At the r2SCAN+U level, CeNb2O6 (Pbcn) shows a D_calc of 5.97 g/cm3 and an energy relative to competing phases of 47 meV per atom.
According to DFT-r2SCAN, brownmillerite Sr2In2O5 (Ima2) has a D_calc of 5.74 g/cm3, an energy relative to competing phases of 47 meV per atom and a cohesion energy of 4.87 eV/atom.
At the DFT-r2SCAN level, Zr14Nb2Fe3 (P6/mmm) shows a D_calc of 6.90 g/cm3, an energy relative to competing phases of 25 meV per atom, a cohesion energy of 5.63 eV/atom and a density of states at the Fermi level of 0.95 per eV per atom.
At the DFT-r2SCAN level, LiCuS (P-1) (nonmagnetic calculation) shows a D_calc of 3.23 g/cm3 and a cohesion energy of 3.61 eV/atom.
At the DFT-r2SCAN level, half-Heusler titanium nickel tin shows a D_calc of 7.27 g/cm3 and a cohesion energy of 4.78 eV/atom. In the lab, TiNiSn (F-43m) shows a density of 7.14 g/cm³ (AgAsMg type, powder, X-ray density).
At the r2SCAN+rVV10 level, RhPdAg2Cd4 (P4/mmm) shows a D_calc of 10.46 g/cm3, an energy relative to competing phases of 18 meV per atom, a cohesion energy of 2.94 eV/atom and a density of states at the Fermi level of 0.32 per eV per atom.
At the r2SCAN+rVV10 level, BaCaPb (Pnma) shows a D_calc of 5.57 g/cm3, an energy relative to competing phases of -53 meV per atom and a cohesion energy of 3.30 eV/atom.
According to r2SCAN+rVV10, chromium(II) sulfide (C2/c) has a D_calc of 4.28 g/cm3, an energy relative to competing phases of 21 meV per atom and a cohesion energy of 4.30 eV/atom. When it is measured, the density is 4.09 g/cm³ (monoclinic, theoretical density). When CrS (phase not stated) is measured, the cohesive energy is 824 kJ/mol (heats of formation).
According to DFT-r2SCAN, Cs2NaTlF6 (Fm-3m) has a D_calc of 5.55 g/cm3 and a cohesion energy of 3.67 eV/atom.
According to DFT-r2SCAN, ZrAs (Fm-3m) has a D_calc of 6.78 g/cm3, an energy relative to competing phases of 65 meV per atom, a cohesion energy of 5.55 eV/atom and a density of states at the Fermi level of 0.50 per eV per atom.
According to DFT-PBE, NaCrSe2 (R-3m) has a D_calc of 4.59 g/cm3, an energy relative to competing phases of -50 meV per atom and a cohesion energy of 3.42 eV/atom.
At the DFT-PBE level, MnAu3 (I4/mmm) shows a D_calc of 15.54 g/cm3, an energy relative to competing phases of 21 meV per atom, a cohesion energy of 3.32 eV/atom and a density of states at the Fermi level of 0.44 per eV per atom.
According to DFT-r2SCAN, Na2AuSb (Cmcm) has a D_calc of 5.89 g/cm3, an energy relative to competing phases of -67 meV per atom and a cohesion energy of 2.58 eV/atom.
According to DFT-PBEsol, Zr6OsPd2 (P-62m) has a D_calc of 8.94 g/cm3 and a density of states at the Fermi level of 1.02 per eV per atom.
At the DFT-r2SCAN level, Li4BaI5 (P4/nmm) shows a D_calc of 4.16 g/cm3, an energy relative to competing phases of 79 meV per atom and a cohesion energy of 2.84 eV/atom.
According to r2SCAN+U, CsCoBr3 (P6_3/mmc) has a D_calc of 4.48 g/cm3 and an energy relative to competing phases of 2 meV per atom.
At the DFT-PBE level, Re2Ga (I4/mmm) shows a D_calc of 16.75 g/cm3, an energy relative to competing phases of 59 meV per atom, a cohesion energy of 6.09 eV/atom and a density of states at the Fermi level of 0.47 per eV per atom.
According to r2SCAN+rVV10, KAgBr3 (Pnma) has a D_calc of 4.40 g/cm3, an energy relative to competing phases of -23 meV per atom, a cohesion energy of 2.72 eV/atom and a density of states at the Fermi level of 0.26 per eV per atom.
At the r2SCAN+U level, FeTi2O6 (P-42_1m) shows a D_calc of 4.42 g/cm3 and an energy relative to competing phases of 74 meV per atom.
At the DFT-PBEsol level, cobalt disulfide (C2/m) shows a D_calc of 4.90 g/cm3 and a density of states at the Fermi level of 0.48 per eV per atom. Measurements on CoS2 (cattierite, Pa-3) find a density of 4.821 g/cm³.
At the r2SCAN+rVV10 level, BiIn3Te6 (Pm) shows a D_calc of 6.20 g/cm3 and a cohesion energy of 2.90 eV/atom.
According to r2SCAN+rVV10, MgZnS2 (Pna2_1) has a D_calc of 3.05 g/cm3, an energy relative to competing phases of 38 meV per atom and a cohesion energy of 3.71 eV/atom.
At the DFT-r2SCAN level, dipotassium carbonate (Fmm2) shows a D_calc of 2.04 g/cm3, an energy relative to competing phases of 49 meV per atom and a cohesion energy of 4.84 eV/atom. In the lab, K2CO3 (monoclinic, P21/c) shows a density of 2.428 g/cm³.
At the DFT-PBE level, HfCuSi2 (P4/nmm) shows a D_calc of 8.08 g/cm3, an energy relative to competing phases of 2 meV per atom, a cohesion energy of 5.23 eV/atom and a density of states at the Fermi level of 0.38 per eV per atom.
At the DFT-PBE level, Ti2W3SiC4 (P6_3/mmc) (nonmagnetic calculation) shows a D_calc of 10.68 g/cm3, a cohesion energy of 7.54 eV/atom and a density of states at the Fermi level of 0.40 per eV per atom.
At the DFT-r2SCAN level, Th3Si2 (P4/mbm) shows a D_calc of 9.71 g/cm3, an energy relative to competing phases of -53 meV per atom, a cohesion energy of 6.11 eV/atom and a density of states at the Fermi level of 0.81 per eV per atom. Experiment gives it a density of 9.8 g/cm³ (X-ray).
According to r2SCAN+rVV10, dolomite-type barium titanium borate (R-3) has a D_calc of 4.24 g/cm3, an energy relative to competing phases of 7 meV per atom and a cohesion energy of 6.78 eV/atom.
According to r2SCAN+rVV10, BiCu3S8 (R-3) has a D_calc of 5.04 g/cm3, an energy relative to competing phases of 68 meV per atom, a cohesion energy of 3.48 eV/atom and a density of states at the Fermi level of 0.31 per eV per atom.
According to r2SCAN+rVV10, NaAgAl2Te4 (I-4) has a D_calc of 4.53 g/cm3, an energy relative to competing phases of 30 meV per atom and a cohesion energy of 3.30 eV/atom.
According to DFT-r2SCAN, SrLaFe2O6 (C2) has a D_calc of 6.19 g/cm3, an energy relative to competing phases of 9 meV per atom, a cohesion energy of 5.74 eV/atom and a density of states at the Fermi level of 0.14 per eV per atom.
At the r2SCAN+rVV10 level, IrBi2 (P2_1/c) shows a D_calc of 13.68 g/cm3, an energy relative to competing phases of -14 meV per atom, a cohesion energy of 4.29 eV/atom and a density of states at the Fermi level of 0.07 per eV per atom.
At the r2SCAN+U level, Co3(PO4)2(OH)2 (P-1) shows a D_calc of 4.08 g/cm3.